a parallel bilayer of WS2 sliding from AbA BcB to AbA CaC stacking, under a vertical pressure of 8 GPa, sites lettered from the bottom, anions in capitals
functional: rev-vdW-DF2
remark: the same calculation in r2SCAN+rVV10 missed its lab check; sensitive to the choice of valence shells
shear domain-wall width w from the Frenkel-Kontorova (FK) model: 2.14 nm

2L α-In2Se3 (tetrahedral sides inward, AcBbA/BcCaB → AcBbA/CaAbC sliding), in-plane lattice strained +4% along both axes, site letters run upward, cations lowercase and anions uppercase
functional: LDA
remark: the same calculation in r2SCAN+rVV10 missed its lab check
shear domain-wall width w from the Frenkel-Kontorova (FK) model: 2.71 nm

parallel H-MoTe2 bilayer switching from AbA BcB to AbA CaC stacking by interlayer sliding, in-plane lattice strained -2% along both axes, site letters run upward, cations lowercase and anions uppercase
functional: rev-vdW-DF2
remark: the same calculation in r2SCAN+rVV10 missed its lab check; sensitive to the choice of valence shells
shear domain-wall width w from the Frenkel-Kontorova (FK) model: 3.62 nm

an antiparallel bilayer of ZrSe2 sliding from AbC AcB to AbC BaC stacking, under a vertical pressure of 4 GPa, sites lettered from the bottom, anions in capitals
functional: rev-vdW-DF2
remark: the same calculation in r2SCAN+rVV10 missed its lab check; sensitive to the choice of valence shells
shear domain-wall width w from the Frenkel-Kontorova (FK) model: 2.60 nm

anti-aligned bilayer PtSe2 under interlayer sliding (initial stacking AbC AcB, final stacking AbC BaC), P = 1 GPa along the layer normal, ABC notation starting at the bottom, uppercase for anion sites
functional: optB86b-vdW
remark: the same calculation in r2SCAN+rVV10 missed its lab check; sensitive to the choice of valence shells
shear domain-wall width w from the Frenkel-Kontorova (FK) model: 2.33 nm

R-type MoSe2 homobilayer switching from AbA BcB to AbA CaC stacking by interlayer sliding, in-plane lattice strained +1% along both axes, site letters run upward, cations lowercase and anions uppercase
functional: optB86b-vdW
remark: the same calculation in r2SCAN+rVV10 missed its lab check; sensitive to the choice of valence shells
shear domain-wall width w from the Frenkel-Kontorova (FK) model: 3.62 nm

parallel-oriented BN bilayer during a lateral shift of its top layer from Ab Bc to Ab Ca stacking, in-plane lattice strained +2% along both axes, site letters run upward, cations lowercase and anions uppercase
functional: optB86b-vdW
remark: the same calculation in r2SCAN+rVV10 missed its lab check; sensitive to the choice of valence shells
shear domain-wall width w from the Frenkel-Kontorova (FK) model: 6.50 nm

anti-aligned bilayer HfSe2 under interlayer sliding (initial stacking AbC AcB, final stacking AbC BaC), in-plane lattice strained +2% along both axes, site letters run upward, cations lowercase and anions uppercase
functional: r2SCAN+rVV10
remark: this method missed its lab check
shear domain-wall width w from the Frenkel-Kontorova (FK) model: 4.61 nm

parallel GaSe bilayer along the AbbA BccB → AbbA CaaC sliding path, stacking sequence read from the bottom up, capital letters denote anions
functional: r2SCAN+rVV10
remark: this method missed its lab check
shear domain-wall width w from the Frenkel-Kontorova (FK) model: 4.55 nm

parallel InSe bilayer along the AbbA BccB → AbbA CaaC sliding path, P = 2 GPa along the layer normal, ABC notation starting at the bottom, uppercase for anion sites
functional: rev-vdW-DF2
remark: the same calculation in r2SCAN+rVV10 missed its lab check; sensitive to the choice of valence shells
shear domain-wall width w from the Frenkel-Kontorova (FK) model: 2.27 nm

a parallel bilayer of WSe2 sliding from AbA BcB to AbA CaC stacking, sites lettered from the bottom, anions in capitals
functional: r2SCAN+rVV10
remark: this method missed its lab check
shear domain-wall width w from the Frenkel-Kontorova (FK) model: 4.45 nm

anti-aligned bilayer SnSe2 under interlayer sliding (initial stacking AbC AcB, final stacking AbC BaC), in-plane lattice strained +4% along both axes, site letters run upward, cations lowercase and anions uppercase
functional: rev-vdW-DF2
remark: the same calculation in r2SCAN+rVV10 missed its lab check; sensitive to the choice of valence shells
shear domain-wall width w from the Frenkel-Kontorova (FK) model: 2.29 nm

anti-aligned bilayer HfS2 under interlayer sliding (initial stacking AbC AcB, final stacking AbC BaC), P = 8 GPa along the layer normal, ABC notation starting at the bottom, uppercase for anion sites
functional: r2SCAN+rVV10
remark: this method missed its lab check
shear domain-wall width w from the Frenkel-Kontorova (FK) model: 2.31 nm

parallel GaS bilayer along the AbbA BccB → AbbA CaaC sliding path, stacking sequence read from the bottom up, capital letters denote anions
functional: rev-vdW-DF2
remark: the same calculation in r2SCAN+rVV10 missed its lab check; sensitive to the choice of valence shells
shear domain-wall width w from the Frenkel-Kontorova (FK) model: 4.32 nm

bilayer of MoSSe (S-Mo-Se from the bottom) on MoSSe (Se-Mo-S from the bottom) sliding from AbA BcB to AbA CaC stacking, stacking sequence read from the bottom up, capital letters denote anions
functional: LDA
remark: the same calculation in r2SCAN+rVV10 missed its lab check
shear domain-wall width w from the Frenkel-Kontorova (FK) model: 3.39 nm

anti-aligned bilayer PtS2 under interlayer sliding (initial stacking AbC AcB, final stacking AbC BaC), in-plane lattice strained -2% along both axes, site letters run upward, cations lowercase and anions uppercase
functional: optB86b-vdW
remark: the same calculation in r2SCAN+rVV10 missed its lab check; sensitive to the choice of valence shells
shear domain-wall width w from the Frenkel-Kontorova (FK) model: 3.03 nm